First-principles data

optB86b-vdW predicts that TaNbO3Se in P31m, #157 (remark: doubtful: it includes the strain energy of another functional's geometry) has a mixing enthalpy with respect to P3m1 Ta2O3Se and P3m1 Nb2O3Se of -2.748 meV/atom.